Computed values

Within SevenNet-l3i5+D3(BJ) (machine-learned potential), MgZn2O3 [Cmc2_1] (Cmc21 order with 56% unlike pairs) is found to have a total energy minus that of the Cmc21 configuration in which 33% of pairs are unlike of -1.764 meV/atom.